Compound & Case & Method & Shortest N_ads–Cu_surf bond distance [angstrom] & Maximum adsorption-induced C–N bond length change [angstrom] & Maximum adsorption-induced C–H bond length change [angstrom] & Maximum adsorption-induced C–C bond length change [angstrom] \\
\hline
1-dimethylamino-2-propanol adsorbed on bare Cu(111) & 1.14 intact molecules per nm² & r2SCAN+rVV10 & 2.23 & 0.026 & 0.015 & -0.012 \\